{"compound": "magnesium copper sulfide (MgCuS₂)", "space_group": "P3m1", "method": "PBEsol+DMFT", "maximum PM-phase persistent d-shell moment [μ_B]": 0.055, "maximum instantaneous local moment of a d shell [μ_B]": 0.554, "quasiparticle mass renormalisation": 1.057}